Calculated properties

r2SCAN+U predicts that CrF₄ (space group C2/c, No. 15) has a net magnetic moment of 0.00 μB/atom.
r2SCAN predicts that MnFe₅Al₄ (space group Pmmm, No. 47) has a net magnetic moment of 0.00 μB/atom.
r2SCAN gives Hf₂Mo₂C₃ (space group R3̄m, No. 166) a net magnetic moment of 0.00 μB/atom.
r2SCAN predicts that FeCo4Al (space group P3m1) has a net magnetic moment of 1.61 μB/atom.